Computed values

Compound; System; Functional; Remark; Stable charge with the Fermi level at the VBM of 4H-SiC [e]; Stable charge with the Fermi level at the CBM of 4H-SiC [e]
interstitial C near the interface of SiO2 on 4H-SiC(1-100); 0.6 Å into the amorphous SiO2 from interface 2, bonded to 1 C + 1 O at charge +2, bonded to 1 C + 2 Si at charge -2; r2SCAN; "one site in one model; shallow levels aren't counted"; 2; -1